{"compound": "the reaction CH3CH2OH* → CH2CH2OH* + H* on Rh(111) precovered with 9.9 F per nm²", "system": "1.01 nm² cell", "method": "r2SCAN+rVV10//rev-vdW-DF2", "remark": "not checked against measurements; the slab's lower magnetic state isn't used", "reaction energy for separately adsorbed reactants and products [eV]": 0.46}
{"compound": "the reaction Al(N(CH3)2)2(Me-amd)* → Al(N(CH3)2)2* + Me-amd* on Al-terminated Ni2Al3(10-11)", "system": "Me-amd: N,N'-dimethylacetamidinate", "method": "rev-vdW-DF2", "remark": "this method puts whole depositions too far uphill", "reaction energy for separately adsorbed reactants and products [eV]": -0.45}